Calculated properties

Al<sub>3</sub>InN<sub>4</sub> (P3m1), -3.6% uniaxial deformation along [0001], cell otherwise fixed | HSE06@PBE | computed minimum vertical band gap: 2.902 eV